Computed values

With PBEsol on HSE06 geometries, we obtain for chromium on the aluminum site in sapphire (aluminium oxide) (charge -1, spin 2, about C1 symmetry, nucleus: Cr with 6 O at 1.97 to 2.20 Å, part of the defect and with the most spin) (remark: transition-metal guests' couplings missed their lab check; the orbital term is left out, and may be large) an isotropic ⁵³Cr hyperfine coupling a of 27.8 MHz and an axial ⁵³Cr hyperfine coupling b (A∥ = a + 2b) of 6.46 MHz.